Crystal  Space group  Case  Functional  Remark  Result  measured
rhombohedral In3GaAl4O12 (indium gallium aluminum oxide)  R3  -  DFT-PBEsol  doubtful: the cell and its end members may not have kept one structure  energy of mixing from GaAlO3 and InAlO3 in the R3c structure 15.24 meV/atom  -
MnSe  Fm-3m  (001) surface, 10.5 Å film  DFT-PBEsol  not the ground state  work function 4.1 eV  -
diamond cubic Si  Fd-3m  -  AM05  -  calculated widest gap near the Fermi level 0.510 eV; calculated gap between filled and empty levels 0.510 eV  band gap = 1.1 eV (diamond structure, 0 K)
rhombohedral As1 Cd1 P1 Ti1  R3m  neutral vacancy on the titanium sublattice, under +1% of biaxial strain in the (0001) plane (on the ordered crystal's own axes), 32-atom cell, from the pure elements  DFT-PBEsol  -  formation energy 2.2 eV  -
zirconium(III) nitride  -  (10-10)-cut slab, about 11 Å thick, with C for the outermost N  DFT (LDA)  -  work function 4.5 eV  -
MnFeCo2  Immm  -  DFT-PBE  -  lattice constant a 2.836 Å; lattice constant b 4.073 Å; lattice constant c 8.051 Å; density 8.164 g/cm³; mean distance to the nearest neighbour 2.450 Å; shortest distance between two atoms 2.439 Å  -
orthorhombic TaWSe4 (tantalum tungsten selenide)  Pmmn  two-dimensional crystal, 1 layer  PBE+D3(BJ)  -  work function 5.3 eV  -
hexagonal Na2ThF6 (sodium thorium fluoride)  P-62m  (10-10)-oriented surface, 5.2 Å film  DFT-r2SCAN  -  mean distance to the nearest neighbour 2.246 Å; distance between the film's outermost nuclei 3.627 Å; shortest distance between two atoms 2.155 Å  -